Simulation summary

formula; symmetry; functional; remark; result
BiMgVO5; P21/c; r2SCAN meta-GGA; -; "bulk over shear modulus 1.79; longitudinal sound speed 5.02 km/s; transverse sound speed 2.84 km/s; mean sound speed 3.16 km/s; Debye temperature 391 K; minimum lattice thermal conductivity 1.0 W/(m K)"
Li3FeH7; Cm; r2SCAN meta-GGA; -; "electron mass (at 10° from the normal to the ab plane) 0.89 m_e; electron mass (at 10° from a) 1.8 m_e; electron mass (along b) 3.1 m_e"
RbPuCl6; P-31c; r2SCAN+U; -; "mean Bader basin volume (Rb) 30.9 Å³; mean Bader basin volume (Pu) 16.7 Å³; mean Bader basin volume (Cl) 35.4 Å³"
K2PdICl3; Amm2; r2SCAN+rVV10; -; "field gradient Vzz (K) 0.71 ×10²¹ V/m²; field gradient's asymmetry (K) 0.60; quadrupole coupling size (K) 1.04 MHz; highest NQR line (K) 0.550 MHz; field gradient Vzz (I) 66.3 ×10²¹ V/m²; field gradient's asymmetry (I) 0.02"
ZnInF5·7H2O; P-1; r2SCAN+rVV10 shifted to the HSE06 gap; -; "refractive index at long wavelengths 1.44; electronic permittivity 2.08; refractive index at 589 nm 1.45; birefringence at long wavelengths 0.021; birefringence at 589 nm 0.021; Abbe number 90"
ZrNbBi; I4/mmm; r2SCAN meta-GGA; -; formation energy -0.27 eV/atom
Ca4PtZn; C2/c; r2SCAN meta-GGA; elastically unstable; "elastic constant (C44) 9.0 GPa; elastic constant (C55) 8.8 GPa; elastic constant (C66) 0.9 GPa; elastic constant (C15) 4.4 GPa; elastic constant (C25) 1.1 GPa; elastic constant (C35) -0.1 GPa"
Li2ReCl6; R-3; r2SCAN+rVV10; -; "electron density of states mass 7.7 m_e; effective density of conduction states at 300 K 5.4e+20 per cm³; distance to the next conduction band of its spin 0.02 eV; hole mass 4.2 m_e; hole density of states mass 4.6 m_e; effective density of valence states at 300 K 2.5e+20 per cm³"
CsPr(SO4)2; Pnna; r2SCAN meta-GGA; 4f levels left out; "gap slope with pressure 57.6 meV/GPa; calculated gap slope with log volume -1.64 eV; calculated least direct gap slope with log volume -1.64 eV; hydrostatic bulk modulus 28.5 GPa"
Ag2Zn2Mo3O12; P1; r2SCAN meta-GGA; -; "nearest neighbours (Mo–O) 1.74 Å; nearest neighbours (Zn–O) 1.97 Å; nearest neighbours (Ag–O) 2.19 Å"
Ba3Sr3NbO8; R-3m; r2SCAN meta-GGA; -; "shear modulus 43.1 GPa; Young's modulus 109 GPa; Poisson ratio 0.26; density 5.20 g/cm³; hydrostatic bulk modulus 76.4 GPa; universal anisotropy index 0.05"
MgB2S4O16; C2/c; r2SCAN shifted to the HSE06 gap; -; "refractive index at 589 nm (along c) 1.57; refractive index at 589 nm (perpendicular to the bc plane) 1.58; refractive index at 589 nm (along b) 1.59"